{"formula": "Cc Cu2SnS3(010)/Pm-3m Na3OCl(110) heterojunction", "xc": "r²SCAN+rVV10 with HSE06 band edges", "valence offset (film less substrate) [eV]": 0.524, "conduction offset (film less substrate) [eV]": -2.53}